With LDA, we obtain for YCd [Pm-3m] (on the lattice of TmCd) a near-Fermi-level density of states (DOS, window half-width ≈ 0.2 eV) of 1.222 states/eV per atom and a mean magnitude of the group velocity on the Fermi surface of 2.753 10⁵ m/s.

Calculations on PdPt3 [Pm-3m] with r²SCAN yield a near-Fermi-level density of states (DOS, window half-width ≈ 0.2 eV) of 1.690 states/eV per atom, a mean magnitude of the group velocity on the Fermi surface of 3.110 10⁵ m/s, a G_VRH of 60.17 GPa, a modulus of elasticity (Hill average) of 167.2 GPa, a stiffness matrix element C11 of 307.2 GPa and a stiffness matrix element C12 of 224.0 GPa.

With r²SCAN, we obtain for Pt6GeSi2 [P-6] (biaxial ε∥ = +1.5%, (0001) plane) a near-Fermi-level density of states (DOS, window half-width ≈ 0.2 eV) of 0.186 states/eV per atom, an E_strain of 4.203 meV atom⁻¹ and an average in-plane stress (tensile positive) of 2.949 GPa.

Calculations on TaMo [Cmmm] (sheared by +1.2% between the [100] and [010] axes) with GGA-PBEsol yield a near-Fermi-level density of states (DOS, window half-width ≈ 0.2 eV) of 0.721 states/eV per atom and a mean magnitude of the group velocity on the Fermi surface of 6.492 10⁵ m/s.

With r²SCAN, we obtain for a free-standing 2D crystal of TiSe2 (biaxial in-plane strain ε = +1%) a near-Fermi-level density of states (DOS, window half-width ≈ 0.2 eV) of 0.147 states/eV per atom, an E_strain of 1.359 meV atom⁻¹ and an average in-plane stress (tensile positive) of 0.844 N/m.

With r²SCAN, we obtain for CoNi2Si6 [P-3m1] a near-Fermi-level density of states (DOS, window half-width ≈ 0.2 eV) of 0.194 states/eV per atom.

With r²SCAN, we obtain for MnFe [P4/mmm] (+0.8% strain applied along the [001] axis) (remark: doubtful) a near-Fermi-level density of states (DOS, window half-width ≈ 0.2 eV) of 1.404 states/eV per atom, a mean magnitude of the group velocity on the Fermi surface of 3.330 10⁵ m/s, an E_strain of 0.498 meV atom⁻¹ and an applied uniaxial stress (σ > 0 for tension) of 2.228 GPa.

With GGA-PBE, we obtain for Pb2GeSn [R3m] a near-Fermi-level density of states (DOS, window half-width ≈ 0.2 eV) of 0.269 states/eV per atom, a mean magnitude of the group velocity on the Fermi surface of 5.999 10⁵ m/s, a G_VRH of 11.28 GPa, a modulus of elasticity (Hill average) of 30.39 GPa, a stiffness matrix element C11 of 47.19 GPa and a stiffness matrix element C12 of 24.71 GPa.